Calculated properties

isolated neutral Cr–Mn atom pair, lowest electronic state found, head-on collision, by centre-of-mass energy by scalar-relativistic LDA (remark: not checked against measurements) -> distance of closest approach at 1 eV 1.347 Å, distance of closest approach at 3 eV 1.300 Å, distance of closest approach at 10 eV 1.201 Å, distance of closest approach at 30 eV 1.064 Å, distance of closest approach at 100 eV 0.869 Å, distance of closest approach at 300 eV 0.685 Å
isolated neutral P–Zn atom pair, lowest electronic state found, head-on collision, by centre-of-mass energy by scalar-relativistic LDA (remark: not checked against measurements) -> distance of closest approach at 1000 eV 0.4762 Å, distance of closest approach at 3000 eV 0.3184 Å
isolated neutral Rh–Cs atom pair, lowest electronic state found, head-on collision, by centre-of-mass energy by scalar-relativistic MP2 (remark: not checked against measurements; far from CCSD(T), as second order isn't enough) -> distance of closest approach at 1 eV 1.848 Å, distance of closest approach at 3 eV 1.784 Å, distance of closest approach at 10 eV 1.648 Å
isolated neutral Co–Hg atom pair, lowest electronic state found, head-on collision, by centre-of-mass energy by scalar-relativistic ωB97M-V (remark: not checked against measurements) -> distance of closest approach at 1 eV 2.173 Å, distance of closest approach at 3 eV 1.953 Å, distance of closest approach at 10 eV 1.685 Å, distance of closest approach at 30 eV 1.423 Å, distance of closest approach at 100 eV 1.131 Å, distance of closest approach at 300 eV 0.884 Å
isolated neutral He–Al atom pair, lowest electronic state found, head-on collision, by centre-of-mass energy by scalar-relativistic LDA (remark: not checked against measurements) -> distance of closest approach at 1000 eV 0.1589 Å, distance of closest approach at 3000 eV 0.0783 Å
isolated neutral Be–Ti atom pair, lowest electronic state found, head-on collision, by centre-of-mass energy by scalar-relativistic MP2 (remark: not checked against measurements) -> distance of closest approach at 1 eV 1.804 Å, distance of closest approach at 3 eV 1.485 Å, distance of closest approach at 10 eV 1.148 Å, distance of closest approach at 30 eV 0.915 Å, distance of closest approach at 100 eV 0.678 Å, distance of closest approach at 300 eV 0.4596 Å
isolated neutral H–Sb atom pair, lowest electronic state found, head-on collision, by centre-of-mass energy by scalar-relativistic PBE0 (remark: not checked against measurements) -> distance of closest approach at 1000 eV 0.204 Å, distance of closest approach at 3000 eV 0.109 Å
an isolated pair of neutral K and Sn atoms, lowest electronic state found, head-on collision, by centre-of-mass energy by scalar-relativistic r2SCAN (remark: not checked against measurements) -> distance of closest approach at 1 eV 2.293 Å, distance of closest approach at 3 eV 2.092 Å, distance of closest approach at 10 eV 1.756 Å, distance of closest approach at 30 eV 1.450 Å, distance of closest approach at 100 eV 1.122 Å, distance of closest approach at 300 eV 0.841 Å
isolated neutral Lu–W atom pair, lowest electronic state found, head-on collision, by centre-of-mass energy by scalar-relativistic r2SCAN (remark: not checked against measurements) -> distance of closest approach at 300 eV 0.969 Å, distance of closest approach at 1000 eV 0.749 Å, distance of closest approach at 3000 eV 0.572 Å
isolated neutral Al–Ag atom pair, lowest electronic state found, head-on collision, by centre-of-mass energy by scalar-relativistic r2SCAN (remark: not checked against measurements) -> distance of closest approach at 1 eV 1.804 Å, distance of closest approach at 3 eV 1.693 Å, distance of closest approach at 10 eV 1.491 Å, distance of closest approach at 30 eV 1.258 Å, distance of closest approach at 100 eV 1.002 Å, distance of closest approach at 300 eV 0.764 Å
an isolated pair of neutral Ag and Ba atoms, lowest electronic state found, head-on collision, by centre-of-mass energy by scalar-relativistic MP2 (remark: not checked against measurements; less sure, as one determinant describes the pair poorly) -> distance of closest approach at 10 eV 1.784 Å, distance of closest approach at 30 eV 1.519 Å
an isolated pair of neutral Na and Au atoms, lowest electronic state found, head-on collision, by centre-of-mass energy by scalar-relativistic PBE0 (remark: not checked against measurements) -> distance of closest approach at 1000 eV 0.543 Å, distance of closest approach at 3000 eV 0.3736 Å
isolated neutral Mn–I atom pair, lowest electronic state found, head-on collision, by centre-of-mass energy by scalar-relativistic CCSD(T) (remark: not checked against measurements) -> distance of closest approach at 30 eV 1.421 Å, distance of closest approach at 100 eV 1.129 Å, distance of closest approach at 300 eV 0.872 Å, distance of closest approach at 1000 eV 0.620 Å
isolated neutral C–Zn atom pair, lowest electronic state found, head-on collision, by centre-of-mass energy by scalar-relativistic CCSD(T) (remark: not checked against measurements) -> distance of closest approach at 1000 eV 0.3533 Å, distance of closest approach at 3000 eV 0.217 Å
an isolated pair of neutral Sr and Pb atoms, lowest electronic state found, head-on collision, by centre-of-mass energy by scalar-relativistic PBE0 (remark: not checked against measurements) -> distance of closest approach at 300 eV 0.988 Å, distance of closest approach at 1000 eV 0.733 Å, distance of closest approach at 3000 eV 0.531 Å
isolated neutral Fe–Br atom pair, lowest electronic state found, head-on collision, by centre-of-mass energy by scalar-relativistic r2SCAN (remark: not checked against measurements) -> distance of closest approach at 1000 eV 0.565 Å, distance of closest approach at 3000 eV 0.3928 Å